Formula, Space group, Method, Result
Li5CuO2S, P4/mmm, r²SCAN, valence-band hole effective mass within the ab plane 3.3 m_0; hole effective mass along c 1.2 m_0
LiMgPdSb, F-43m, r²SCAN, N(E_F) 0.097 per eV per atom